r2SCAN+rVV10 run on bare β-Ga2O3(010), etch step PF3(g) → F (on 2 Ga) + PF2 (on 1 Ga and 1 O), with the surface's Ga-O parted (PF3 breaking its P-F bond), 1.37 nm² cell (remark: the surface is metastable, as it has a lower form) finished: change in zero-point energy from the separated reactants to the product = 0.07 eV